| Crystal | Symmetry | System | Theory | Remark | Result |
|---|---|---|---|---|---|
| monoclinic HfO2 | P21/c | interstitial Au | G0W0 from r2SCAN + r2SCAN relaxation energies | a lower state may be missing; spin-orbit coupling matters here, and is left out; less sure for a partly filled d or f shell; the carriers may be the host's own; a charge may not be stable; the host's gap may be too narrow; not converged with the cell's size; not checked against measurements | E(+/2+) - E_VBM 2.01 eV |
| 4H-SiC | P6₃mc | substitutional chlorine impurity at the carbon site (ClC), at the h site of C, total magnetic moment 0 μ_B for q = +1 and 1 μ_B for q = 0 | DD-r2SCAN | the spin is unsure | E(0/+) - E_VBM 2.59 eV; E_CBM - E(0/+) 0.91 eV |
| β-Si₃N₄ | P6₃/m | substitutional rhenium impurity at the silicon site (ReSi), net spin moment: 0 μB for charge -3, 1 μB for charge -4 | DD-r2SCAN | one charge is never the lowest (negative U); an unsure charge correction | E(4-/3-) - E_VBM 5.90 eV; E_CBM - E(4-/3-) 1.05 eV |